Computed values

An O atom (bonded to 3 In; 3.14 Å from the defect) at interstitial H (charge -1; as a hydroxyl; nearest metals Zn at 2.3 Å, In at 2.6 Å, In at 2.6 Å, Zn at 2.9 Å and In at 3.0 Å) in amorphous InGaZnO_x (In/Ga/Zn molar ratio 4/1/1) was studied in LAK on r²SCAN geometries (remark: such values missed their lab check; a learned potential made the glass; it may ionize in a larger cell; metals trap two of the electrons, and in HSE06 such forms are almost never as stable as charge +1), where its quadrupole coupling C_Q of ¹⁷O equals 4.10 MHz.

An O atom (bonded to 3 In and 1 Zn; 2.99 Å from the defect) at interstitial H (charge -1; as a hydroxyl; nearest metals Zn at 2.4 Å, In at 2.5 Å, Zn at 2.7 Å, In at 2.9 Å and In at 3.0 Å) in amorphous InGaZnO_x (In/Ga/Zn molar ratio 2/1/2) was studied in DFT-r2SCAN (remark: such values missed their lab check; a learned potential made the glass; it may ionize in a larger cell; metals trap two of the electrons, and in HSE06 such forms are almost never as stable as charge +1), where its quadrupole coupling C_Q of ¹⁷O equals 1.72 MHz and its field-gradient asymmetry η equals 0.55.